Calculated properties

Compound; System; Theory; Remark; log10 of the uptake rate ratio of Mo(110) to SiO2 at 150 °C; log10 of the uptake rate ratio of Mo(110) to SiO2 at 250 °C; log10 of the uptake rate ratio of Mo(110) to SiO2 at 350 °C
bare Mo(110) as against amorphous SiO2 with 4.1 × 10¹⁴ OH/cm²; "initial uptake of Mo(CO)6 after the inhibitor CF3COOH (100 Pa; a layer with a one-molecule gap in each cell wherever it stays), precursor partial pressure 10 Pa"; transition-state theory on rev-vdW-DF2//r2SCAN+rVV10 (no better than guessing on published processes); "this method missed its lab check on sticking probabilities; first steps on ideal surfaces, not a film's selectivity; one patch of a glass that a learned potential made; the slab has a lower form; this approach missed its lab check on selectivity; uptake on Mo(110) is rough"; 0.4; 0.7; 0.4